r2SCAN meta-GGA gives interstitial Co in B4C (Cm) (remark: a lower state may be missing) an on-site magnetic moment of Co in the 0 charge state, integrated over the PAW sphere of 0.69 μB.